Formula, Case, Theory, Remark, Shortest bond length F-Co (to the surface) [Å], Longest bond length F-Co (to the surface) [Å], Height above the adsorbate-free surface's top heavy atom [Å]
bare Co(0001), "F atom (bonded to 3 Co of the surface) of reacted MoF6 (split into F5Mo (on Co) and F (on Co)), coverage 1.19 per nm²", r2SCAN+rVV10, other products may be lower, 1.98, 2.19, 1.4